First-principles data

compound & space group & system & functional & remark & result \\
\hline
protonolysis reaction HfF$_4$(g) + H$_2$O$_2$(g) → Hf(OOH)F$_3$(g) + HF(g) & - & - & CCSD(T)//ωB97X-D3(BJ) & the same calculation in ωB97M-V missed its lab check on transition metals' reaction enthalpies & heat of reaction ΔH at 298 K 19.4 kJ/mol \\
gaseous AlH(iPr) & - & name: hydrido(isopropyl)aluminium & G0W0@ωB97X-D3(BJ)//ωB97X-D3(BJ) & not checked against measurements & ionisation energy of occupied level 13, counted from the highest, degenerate levels grouped 22.4 eV; ionisation energy of occupied level 14, counted from the highest, degenerate levels grouped 24.7 eV \\
SiMe3Cl adsorbed on α-cristobalite SiO2(101) with 4.9 OCH3 per nm² & - & coverage 0.61 per nm², intact & HSE06-D3//r²SCAN+rVV10 & not checked against measurements; distant slab atoms move, so it may depend on the cell's size & adsorption energy, defined as E(adsorbate/surface) − E(surface) − E(free adsorbate) -0.44 eV \\
aqueous-phase rupture of the Mo–O linkage in MoO$_2$(OH)-OMoO$_2$OH, a cluster mimicking MoO$_3$, by a pair of HF molecules & - & via initial addition of the incoming ligand to the metal, 1 M etchant as a preformed complex, 3 added explicit waters & PBE0-D3(BJ)/SMD//B3LYP-D4 & this method missed its lab check; includes the metal's uptake of water; the metal may hold too few waters; forms with a further bridge, which can be much lower, were left out & relative Gibbs energy of the post-reaction complex (25 °C, separated reactants as zero) 15.2 kJ/mol \\
gas-phase OA reaction Rh(hfac)(CO)$_2$ + H$_2$O ⟶ RhH(hfac)(OH)(CO)$_2$ & - & hfac: hexafluoroacetylacetonate & PW6B95-D3(BJ)//ωB97X-D3(BJ) & the same calculation in ωB97M-V missed its lab check on transition metals' reaction enthalpies & heat of reaction ΔH at 298 K 120.3 kJ/mol \\
monoclinic HfO2(010) between TiN(001) electrodes with 7.5 more O per nm² & - & Ti atom (bonded to 4 O at 1.75 to 2.37 Å and 3 N at 2.13 to 2.39 Å; bonded to the added N; 0.9 Å outside the electrode's outer plane) at interstitial N (in the electrode's outer plane) in a stack & LAK ΔSCF on r²SCAN geometries & atoms' shifts narrowly missed their lab check; one small model of the interface; includes a wider rearrangement of the stack & Ti 2p core-level shift relative to the same atom in the defect-free structure -0.03 eV \\
α-In$_2$Se$_3$-type monolayer of Ga$_2$SSe$_2$ (S-Ga-Se-Ga-Se from the bottom) & - & reversed form, fourfold metal above, in the cell of the polar form with fourfold metal below & HSE06 on r²SCAN+rVV10 geometries & not checked against measurements & total energy referenced to the polar state 34.80 meV per 5-atom cell; electric potential of the vacuum above relative to the vacuum below 1.638 V \\
tetragonal rutile SnO$_2$ & - & point defect $\mathrm{Co_{Sn}}$, charge 0, spin 1/2, about D2h symmetry, nucleus: Sn with 6 O at 2.06 to 2.09 Å, 3.68 Å from the atom with the most spin, mean of 4 alike & PBEsol on HSE06 geometries & - & N↑ − N↓ in the atom's Voronoi cell 0.000 electrons \\
Ge (Fd-3m) with Cd on 0.781% of the Ge sites (3.4×10²⁰ cm⁻³) & - & periodic array of neutral dopants, at the undoped r2SCAN lattice, no spin-orbit coupling, conduction band edge taken at L & LAK on r²SCAN geometries & not checked against measurements; its carriers are neither clearly free nor bound & Γ-valley energy relative to the conduction band minimum in the undoped host 0.032 eV; doping-induced change in the conduction valley offset E$_Γ$ − E$_c$ -0.005 eV; Δ-valley energy at 0.81 Γ–X relative to the CBM (undoped) 0.300 eV; dopant-induced change in the offset from the band edge of the conduction valley at 0.81 of the Γ–X line 0.002 eV \\
Cu & Fm-3m, cubic & Ir_Cu-C_i pair, 3.16 Å pair in a 108-site cell, 3 host atoms common to both first shells, C–Cu coordination number 6 & r2SCAN & not checked against measurements & binding energy of the complex (positive if association is favoured) -0.101 eV \\
reaction HI* → H* + I* on Ir(111) precovered with 1.9 (MeCp) per nm² & - & periodic surface cell of 1.61 square nanometres & optB88-vdW//rev-vdW-DF2 & not checked against measurements & ΔE$_{rxn}$ (species adsorbed separately) -1.68 eV \\
TiSi$_2$ & Cmcm, orthorhombic & vacancy-assisted Ni migration, Si-site substitution plus Si vacancy, a < c < b cell convention, element-rich limits at the elemental phases or spontaneous vacancy onset, ignoring other compounds & r2SCAN & this method missed its lab check; diffusion in real samples may be far faster & Ti-rich activation energy for diffusion via equilibrium vacancies 1.65 eV; Si-rich activation energy for diffusion via equilibrium vacancies 2.36 eV \\
m-HfO$_2$ & - & ($\mathrm{Nb_{Hf}}$ + $\mathrm{N_{i}}$) complex, ground-state configuration in each charge state & HSE06 & not checked against measurements & ΔE$_f$ (q = 0) at a hydrostatic volume change ΔV/V$_0$ = -1.5% 77 meV; ΔE$_f$ (q = 0) at a hydrostatic volume change ΔV/V$_0$ = +1.5% -55 meV; change in defect formation energy at -2% biaxial strain in the (001) plane for charge state 0 -145 meV; change in defect formation energy at +2% biaxial strain in the (001) plane for charge state 0 154 meV; strain-induced shift in formation energy for charge state q = 0, uniaxial stress along [100], ε = -1% 17 meV; strain-induced shift in formation energy for charge state q = 0, uniaxial stress along [100], ε = +1% -10 meV \\
gaseous GaCl2(NMe3) & - & name: dichloro(trimethylamine)gallium & G0W0@ωB97X-D3(BJ)//ωB97X-D3(BJ) & not checked against measurements & ionisation energy of occupied level 13, counted from the highest, degenerate levels grouped 15.3 eV; ionisation energy of occupied level 14, counted from the highest, degenerate levels grouped 17.2 eV; ionisation energy of occupied level 15, counted from the highest, degenerate levels grouped 17.8 eV; ionisation energy of occupied level 16, counted from the highest, degenerate levels grouped 21.1 eV; ionisation energy of occupied level 17, counted from the highest, degenerate levels grouped 23.7 eV; ionisation energy of occupied level 18, counted from the highest, degenerate levels grouped 23.9 eV \\
substitutional Si on the C site near the interface of SiO$_2$ on the polar faces of 4H-SiC, model 3 & - & 3.0 Å into the 4H-SiC from interface 2, the C face, (000-1), of 4H-SiC against SiO2, at a site bonded to 4 Si, Fermi level at the VBM of 4H-SiC, against Si and graphite & HISS & one site in one model; not checked against measurements & formation energy of the defect with charge q = +2 3.85 eV; formation energy of the defect with charge q = +1 3.76 eV; formation energy of the defect with charge q = 0 4.33 eV; formation energy of the defect with charge q = -1 7.82 eV \\
(010)-oriented β-Ga$_2$O$_3$ with a hydroxylated surface (terminal OH: 5.8 × 10¹⁴ cm⁻², bridging OH: 5.8 × 10¹⁴ cm⁻²) & - & Hf atom (in C8H26HfN4; bonded to 4 N, and to 2 O of the surface) of reacted Hf(NMe2)4 (turned into C8H26HfN4 (with H2 from the slab, on O)), adsorption density 0.73 nm⁻² & HSE06 ΔSCF on r²SCAN+rVV10 geometries & its lab check passed, but had no case like this; its calibration, in a metal, may not carry over; other products may be lower; less sure for a transition metal in a compound & Hf 4f7/2 core ionization energy (relative to the vacuum level of the surface with no adsorbate, calibrated using one experimental peak) 21.52 eV \\